First-principles data

- orthorhombic (Pca2_1) Hf<sub>0.5</sub>Zr<sub>0.5</sub>O<sub>2</sub>(111) ferroelectric capacitor with Ru(0001) electrodes at zero bias, ordered alloy, 6 cation layers thick, Ru (hcp) strained to the film's in-plane lattice, single-domain state, abrupt interfaces, polarization zero at cubic fluorite: RPBE on r2SCAN+rVV10 geometries (remark: not checked against measurements) out-of-plane internal field E<sub>int</sub> in the film (positive if parallel to the polarization) 1.3 MV/cm
- a shorted capacitor of tetragonal (P4mm) PbTiO3 (001) between SrO-ended SrRuO3(001) electrodes, 17 cation planes thick, ending in TiO2, cubic perovskite SrRuO3 strained to fit the film, abrupt single-domain model: RPBE on r2SCAN+rVV10 geometries (remark: not checked against measurements; sensitive to spin; carriers spilled into the film in r2SCAN+rVV10, so barriers and fields reflect a pinned band edge, not the interface) out-of-plane internal field E<sub>int</sub> in the film (positive if parallel to the polarization) -4.1 MV/cm
- a shorted capacitor of polar (Pca21) Hf0.5Zr0.5O2 (001) between W(110) electrodes, 8 cation planes thick, ordered alloy, bcc W strained to fit the film, abrupt single-domain model, polarization counted from cubic fluorite, with 1/2 O added for each outermost cation at its top interface, polarized toward the top interface: TASK on r2SCAN+rVV10 geometries (remark: not checked against measurements) out-of-plane internal field E<sub>int</sub> in the film (positive if parallel to the polarization) -0.6 MV/cm
- a shorted capacitor of polar (Pca21) Hf0.5Zr0.5O2 (001) between Mo(110) electrodes, 8 cation planes thick, ordered alloy, at +2% biaxial strain, bcc Mo strained to fit the film, abrupt single-domain model, polarization counted from cubic fluorite: PBEsol on r2SCAN+rVV10 geometries (remark: not checked against measurements) out-of-plane internal field E<sub>int</sub> in the film (positive if parallel to the polarization) -0.5 MV/cm
- wurtzite-phase AlN(0001) layer between two platinum (111) contacts held at the same potential, ferroelectric: 16 cation layers, single domain, electrodes: FCC Pt strained to the ferroelectric, interfaces: abrupt: LDA on r2SCAN+rVV10 geometries (remark: not checked against measurements; an electrode reconstructed) out-of-plane internal field E<sub>int</sub> in the film (positive if parallel to the polarization) -0.1 MV/cm